DFT results

r2SCAN on HSE06 geometries run on alpha-quartz silica, Au_Si, charge +1, spin 1, about C1 symmetry, nucleus: O with 1 Si at 1.65 Å and 1 Au at 1.87 Å, 1.87 Å from the atom with the most spin, the lower in isotropic coupling's size of 2 such finished: ¹⁷O nuclear quadrupole coupling e²Qq/h = 7.14 MHz, ∫(ρ↑ − ρ↓) dV over the atom's Voronoi cell = 0.308 electrons
HSE06 run on ordered Hf0.5Zr0.5O2 (Pc), O_i, polar orthorhombic phase, Hf and Zr in alternate (001) planes, charge +1, spin 1/2, about C1 symmetry, nucleus: O with 1 O at 1.31 Å, 1 Hf at 2.14 Å and 1 Zr at 2.21 Å, part of the defect and with the most spin (remark: this charge is never the stable one; the sign means little, as η is near 1) finished: ¹⁷O nuclear quadrupole coupling e²Qq/h = -12.8 MHz, nuclear quadrupole coupling asymmetry η = 0.98
r2SCAN on HSE06 geometries run on HfSiO4 (I41/amd), vacancy of Si, charge +1, spin 3/2, about Cs symmetry, nucleus: O with 2 Hf at 2.06 to 2.12 Å and 1 O at 2.19 Å, with the most spin (remark: this charge is never the stable one; a lower, rearranged state exists; the state is in doubt; the ground state is unsure) finished: ¹⁷O nuclear quadrupole coupling e²Qq/h = -14.2 MHz, ∫(ρ↑ − ρ↓) dV over the atom's Voronoi cell = 0.832 electrons
HSE06 run on β-gallium oxide, O_i–O_i, charge -1, spin 1/2, about Ci symmetry, nucleus: O with 1 O at 1.30 Å and 1 Ga at 1.97 Å, part of the defect and with the most spin, mean of 2 alike (remark: this charge is never the stable one; the sign means little, as η is near 1) finished: ¹⁷O nuclear quadrupole coupling e²Qq/h = -14.3 MHz, nuclear quadrupole coupling asymmetry η = 0.94